Simulation summary

Compound; Symmetry; Theory; Result
MoCo2Al; Fm-3m; EAM (force field); "Hill-averaged shear modulus GH 34.34 GPa; polycrystalline Young's modulus (Hill) 95.11 GPa; elastic stiffness constant C11 153.3 GPa; elastic stiffness constant C12 129.4 GPa; elastic stiffness constant C44 67.24 GPa; VRH Poisson's ratio 0.385"
GaB4As4Sb; I-4; PET-OMAD-S (machine-learned potential); "Hill-averaged shear modulus GH 80.73 GPa; polycrystalline Young's modulus (Hill) 194.8 GPa; elastic stiffness constant C11 204.6 GPa; elastic stiffness constant C12 55.29 GPa; elastic stiffness constant C13 70.60 GPa; elastic stiffness constant C33 194.2 GPa"
CdZn2STeSe; I212121; PET-OMat-S (machine-learned potential); "Hill-averaged shear modulus GH 21.94 GPa; polycrystalline Young's modulus (Hill) 58.03 GPa; highest zone-center phonon frequency of the computed cell 262.0 cm^-1; mixing enthalpy with respect to C222 CdZn2STe2 and C222 CdZn2SSe2 10.66 meV/atom; VRH Poisson's ratio 0.322; longitudinal sound velocity vl (polycrystalline) 3.844 km/s"
Sr2Cu; I4/mcm; PET-OMat-S (machine-learned potential); "Hill-averaged shear modulus GH 9.26 GPa; polycrystalline Young's modulus (Hill) 24.10 GPa; elastic stiffness constant C11 38.03 GPa; elastic stiffness constant C12 10.87 GPa; elastic stiffness constant C13 12.07 GPa; elastic stiffness constant C33 35.61 GPa"
RuCo4Si5; Cmmm; PET-OMat-S (machine-learned potential); "Hill-averaged shear modulus GH 50.22 GPa; polycrystalline Young's modulus (Hill) 139.3 GPa; highest zone-center phonon frequency of the computed cell 373.5 cm^-1; VRH Poisson's ratio 0.387; longitudinal sound velocity vl (polycrystalline) 6.209 km/s; aggregate shear-wave velocity VS 2.670 km/s"
MgHgS2; Pmn21; GGA-PBEsol; "Hill-averaged shear modulus GH 16.81 GPa; polycrystalline Young's modulus (Hill) 45.99 GPa; highest zone-center phonon frequency of the computed cell 347.6 cm^-1; VRH Poisson's ratio 0.368; longitudinal sound velocity vl (polycrystalline) 4.004 km/s; aggregate shear-wave velocity VS 1.830 km/s"
CdHg4Se3STe; C2221; Stillinger-Weber (force field); "Hill-averaged shear modulus GH 19.83 GPa; polycrystalline Young's modulus (Hill) 52.72 GPa; highest zone-center phonon frequency of the computed cell 329.2 cm^-1; mixing enthalpy with respect to I-4m2 CdHg4Se4Te and I-4m2 CdHg4S4Te -0.387 meV/atom; VRH Poisson's ratio 0.330; longitudinal sound velocity vl (polycrystalline) 3.192 km/s"
MnAlSi; Pnma; GGA-PBEsol; "Hill-averaged shear modulus GH 145.0 GPa; polycrystalline Young's modulus (Hill) 345.2 GPa; VRH Poisson's ratio 0.190; longitudinal sound velocity vl (polycrystalline) 8.591 km/s; aggregate shear-wave velocity VS 5.315 km/s"
MgLaCuP2; P3m1; MACE-MPA-0 (machine-learned potential); "Hill-averaged shear modulus GH 38.55 GPa; polycrystalline Young's modulus (Hill) 98.72 GPa; elastic stiffness constant C11 135.4 GPa; elastic stiffness constant C12 44.72 GPa; elastic stiffness constant C13 50.36 GPa; elastic stiffness constant C33 114.2 GPa"
MgYSc; P4/nmm; PET-MAD-S 1.6 (machine-learned potential); "Hill-averaged shear modulus GH 16.44 GPa; polycrystalline Young's modulus (Hill) 43.61 GPa; elastic stiffness constant C11 68.48 GPa; elastic stiffness constant C12 18.18 GPa; elastic stiffness constant C13 39.81 GPa; elastic stiffness constant C33 44.67 GPa"
La6As2SbBi2P; C2/m; MACE-MPA-0 (machine-learned potential); "Hill-averaged shear modulus GH 33.64 GPa; polycrystalline Young's modulus (Hill) 83.29 GPa; highest zone-center phonon frequency of the computed cell 193.2 cm^-1; mixing enthalpy with respect to C2/m La6As2SbBi3 and C2/m La6As2SbP3 13.38 meV/atom; VRH Poisson's ratio 0.238; longitudinal sound velocity vl (polycrystalline) 3.849 km/s"
Ti9AlGa5; Cm; PET-OMat-S (machine-learned potential); "Hill-averaged shear modulus GH 39.32 GPa; polycrystalline Young's modulus (Hill) 105.8 GPa; highest zone-center phonon frequency of the computed cell 326.1 cm^-1; mixing enthalpy with respect to R-3m Ti3Al2 and R-3m Ti3Ga2 -0.680 meV/atom; VRH Poisson's ratio 0.345; longitudinal sound velocity vl (polycrystalline) 5.513 km/s"
AlBPSb; P3m1; r²SCAN; "Hill-averaged shear modulus GH 64.15 GPa; polycrystalline Young's modulus (Hill) 156.3 GPa; elastic stiffness constant C11 190.6 GPa; elastic stiffness constant C12 48.05 GPa; elastic stiffness constant C13 30.70 GPa; elastic stiffness constant C33 234.0 GPa"
Ti3Ir2NiGa3; P-62m; MACE-MPA-0 (machine-learned potential); "Hill-averaged shear modulus GH 64.68 GPa; polycrystalline Young's modulus (Hill) 169.1 GPa; elastic stiffness constant C11 240.9 GPa; elastic stiffness constant C12 115.5 GPa; elastic stiffness constant C13 107.2 GPa; elastic stiffness constant C33 186.3 GPa"
ScCoRhSn; Pmmm; MACE-MPA-0 (machine-learned potential); "Hill-averaged shear modulus GH 50.37 GPa; polycrystalline Young's modulus (Hill) 133.1 GPa; mixing enthalpy with respect to P4/mmm ScCo2Sn and P4/mmm ScRh2Sn 21.08 meV/atom; VRH Poisson's ratio 0.321; longitudinal sound velocity vl (polycrystalline) 4.744 km/s; aggregate shear-wave velocity VS 2.436 km/s"
Nb3MoAl2C2; P3m1; PET-OMat-S (machine-learned potential); "Hill-averaged shear modulus GH 101.7 GPa; polycrystalline Young's modulus (Hill) 253.5 GPa; elastic stiffness constant C11 286.6 GPa; elastic stiffness constant C12 80.33 GPa; elastic stiffness constant C13 123.2 GPa; elastic stiffness constant C33 272.7 GPa"
MoIr5RhGa; Pmmm; PET-MAD-S 1.6 (machine-learned potential); "Hill-averaged shear modulus GH 147.9 GPa; polycrystalline Young's modulus (Hill) 374.9 GPa; highest zone-center phonon frequency of the computed cell 212.7 cm^-1; mixing enthalpy with respect to P4/mmm MoRh6Ga and P4/mmm MoIr6Ga -12.54 meV/atom; VRH Poisson's ratio 0.267; longitudinal sound velocity vl (polycrystalline) 5.098 km/s"
Sc2Zn2O5; P-3m1; SevenNet-l3i5 (machine-learned potential); "Hill-averaged shear modulus GH 26.44 GPa; polycrystalline Young's modulus (Hill) 71.35 GPa; elastic stiffness constant C11 222.0 GPa; elastic stiffness constant C12 128.7 GPa; elastic stiffness constant C13 21.57 GPa; elastic stiffness constant C33 75.56 GPa"
Pd3PtP2Te6; P-3m1; MACE-MPA-0 (machine-learned potential); "Hill-averaged shear modulus GH 17.87 GPa; polycrystalline Young's modulus (Hill) 47.00 GPa; elastic stiffness constant C11 94.88 GPa; elastic stiffness constant C12 55.69 GPa; elastic stiffness constant C13 24.44 GPa; elastic stiffness constant C33 39.48 GPa"
Ge3Si3C8; R3m; GFN1-xTB (tight binding); "Hill-averaged shear modulus GH 104.9 GPa; polycrystalline Young's modulus (Hill) 270.3 GPa; elastic stiffness constant C11 346.7 GPa; elastic stiffness constant C12 176.9 GPa; elastic stiffness constant C13 105.3 GPa"
Ru5PdGa6; Immm; PET-OMat-S (machine-learned potential); "Hill-averaged shear modulus GH 78.74 GPa; polycrystalline Young's modulus (Hill) 206.8 GPa; VRH Poisson's ratio 0.313; longitudinal sound velocity vl (polycrystalline) 5.336 km/s; aggregate shear-wave velocity VS 2.784 km/s; Debye temperature (elastic) 384.5 K"
Cd2Hg2Zn4Se7S; Pm; Stillinger-Weber (force field); "Hill-averaged shear modulus GH 27.67 GPa; polycrystalline Young's modulus (Hill) 72.28 GPa; highest zone-center phonon frequency of the computed cell 414.3 cm^-1; mixing enthalpy with respect to R3m CdHgZn2S4 and R3m CdHgZn2Se4 1.910 meV/atom; VRH Poisson's ratio 0.306; longitudinal sound velocity vl (polycrystalline) 4.012 km/s"
In2SeS; Pmn21; MACE-MPA-0+D3(BJ) (machine-learned potential); "Hill-averaged shear modulus GH 17.59 GPa; polycrystalline Young's modulus (Hill) 43.85 GPa; VRH Poisson's ratio 0.246"
CdHg5Te6; P31m; Stillinger-Weber (force field); "Hill-averaged shear modulus GH 15.28 GPa; polycrystalline Young's modulus (Hill) 40.91 GPa; highest zone-center phonon frequency of the computed cell 186.7 cm^-1; mixing enthalpy with respect to P63mc CdTe and P63mc HgTe 0.008 meV/atom; VRH Poisson's ratio 0.339; longitudinal sound velocity vl (polycrystalline) 2.852 km/s"
RbLiPdF6; P312; PET-MAD-S 1.6 (machine-learned potential); "Hill-averaged shear modulus GH 13.56 GPa; polycrystalline Young's modulus (Hill) 35.17 GPa; elastic stiffness constant C11 46.83 GPa; elastic stiffness constant C12 18.41 GPa; elastic stiffness constant C13 19.07 GPa; elastic stiffness constant C33 52.70 GPa"
KAgF6; R-3m; DFT-LDA; "Hill-averaged shear modulus GH 11.46 GPa; polycrystalline Young's modulus (Hill) 31.39 GPa; elastic stiffness constant C11 67.04 GPa; elastic stiffness constant C12 32.39 GPa; elastic stiffness constant C13 19.37 GPa"
Sc9Bi3CN2; P-3m1; PET-OMat-S (machine-learned potential); "Hill-averaged shear modulus GH 47.09 GPa; polycrystalline Young's modulus (Hill) 120.8 GPa; highest zone-center phonon frequency of the computed cell 472.1 cm^-1; mixing enthalpy with respect to Pm-3m Sc3BiN and Pm-3m Sc3BiC -3.378 meV/atom; VRH Poisson's ratio 0.283; longitudinal sound velocity vl (polycrystalline) 4.937 km/s"
Cd3Hg2S5; Imm2; Stillinger-Weber (force field); "Hill-averaged shear modulus GH 33.81 GPa; polycrystalline Young's modulus (Hill) 86.23 GPa; VRH Poisson's ratio 0.275; longitudinal sound velocity vl (polycrystalline) 4.269 km/s; aggregate shear-wave velocity VS 2.378 km/s; Debye temperature (elastic) 269.8 K"
Ba2TeH2; I4/mmm; DFT-LDA; "Hill-averaged shear modulus GH 20.60 GPa; polycrystalline Young's modulus (Hill) 52.68 GPa; elastic stiffness constant C11 84.64 GPa; elastic stiffness constant C12 21.59 GPa; elastic stiffness constant C13 28.71 GPa; elastic stiffness constant C33 44.20 GPa"
Ba2Y4Se5S; C2/m; SevenNet-l3i5 (machine-learned potential); "Hill-averaged shear modulus GH 29.55 GPa; polycrystalline Young's modulus (Hill) 76.11 GPa; highest zone-center phonon frequency of the computed cell 271.5 cm^-1; mixing enthalpy with respect to P-3m1 BaY2S3 and P-3m1 BaY2Se3 -11.13 meV/atom; VRH Poisson's ratio 0.288; longitudinal sound velocity vl (polycrystalline) 4.286 km/s"
Sc4Zn3Si; R-3m; PET-OMat-S (machine-learned potential); "Hill-averaged shear modulus GH 34.47 GPa; polycrystalline Young's modulus (Hill) 90.18 GPa; elastic stiffness constant C11 151.4 GPa; elastic stiffness constant C12 52.32 GPa; elastic stiffness constant C13 30.84 GPa; elastic stiffness constant C33 173.4 GPa"
NiSiO3; C2/c; GGA-PBEsol; "Hill-averaged shear modulus GH 56.14 GPa; polycrystalline Young's modulus (Hill) 145.2 GPa; largest atomic spin magnetic moment 1.625 Bohr magnetons; VRH Poisson's ratio 0.293; longitudinal sound velocity vl (polycrystalline) 6.730 km/s; aggregate shear-wave velocity VS 3.643 km/s"